Computed values

Y3IrAl3SnGe (P3)
functional: r2SCAN+D3(BJ)
density of states within about 0.4 eV of the Fermi level: 0.274 states/eV per atom

Ba3Sr2Al5Sn (P-6m2)
functional: SG4
remark: doubtful
density of states within about 0.4 eV of the Fermi level: 0.481 states/eV per atom

Heusler TiPd2Sn(1 1 0) (Fm-3m), 6.8-Å-thick slab
functional: r2SCAN+D3(BJ)
work function: 4.44 eV

CoGa5 (I4/mcm), neutral missing Ga atom (9-fold site), 24-site supercell, μ_Co at the Co-rich limit
functional: PBEsol
formation energy: 0.41 eV

AgAlTe2 (I-42d), Bi substituting for Al, 1 in 8
functional: r2SCAN
substitution energy: 1.73 eV

Sn2HgBi2(0 0 1) (P-1), 5.7-Å-thick slab
functional: HSE12
calculated band gap: 0.00 eV

Nb2WCo4Ag (Pmmm)
functional: r2SCAN
lattice constant a: 3.729 Å
lattice constant b: 3.823 Å
lattice constant c: 7.518 Å
density: 11.05 g/cm³
mean distance to the nearest neighbour: 2.569 Å
mean distance from Ag to its 12 nearest neighbours: 2.741 Å

Ca2MgPt4Al3 (P-4m2), Pb substituting for Mg, 1/4 substitution
functional: r2SCAN+SOC
substitution energy: 1.44 eV

LaPtAs (I4_1md)
functional: PET-OMat-S (machine-learned potential)
formation energy: -1.30 eV/atom

Sn3Ge4 (C2/m)
functional: TM
remark: doubtful: it includes the strain energy of another functional's geometry
formation energy: 0.04 eV/atom

HfTi3C2As2(11-20) (P3m1), 6.4-Å-thick slab
functional: PBEsol
work function: 3.93 eV

Cs2GeP2 (Ibam), neutral interstitial O, 30-atom host supercell
functional: r2SCAN
largest shift of a host atom: 0.420 Å